Computed values

Ruddlesden-Popper Sr4Hf3O10, (001) film at -2% biaxial strain, space group P21/c, the ideal Ruddlesden-Popper cell's axes a ≤ b
functional: PBEsol on r2SCAN+rVV10 geometries
remark: not checked against measurements; the Ruddlesden-Popper cell can't hold tilts that may lower it
mean Born effective charge of Sr along a: 2.39 e
mean Born effective charge of Sr along b: 2.39 e
mean Born effective charge of Sr along c: 2.75 e
mean Born effective charge of Hf along a: 5.70 e
mean Born effective charge of Hf along b: 5.70 e
mean Born effective charge of Hf along c: 5.29 e

Sn-substituted Ruddlesden-Popper Sr₅Ti₄O₁₃ (2 Sn on Ti sites per 2 f.u.), lowest arrangement found, stress-free, space group Aea2, the ideal Ruddlesden-Popper cell's axes a ≤ b
functional: PBEsol on r2SCAN+rVV10 geometries
remark: not checked against measurements; its symmetry isn't settled
mean Born effective charge of Sr along a: 2.46 e
mean Born effective charge of Sr along b: 2.46 e
mean Born effective charge of Sr along c: 2.67 e
mean Born effective charge of Ti along a: 7.06 e
mean Born effective charge of Ti along b: 7.06 e
mean Born effective charge of Ti along c: 5.83 e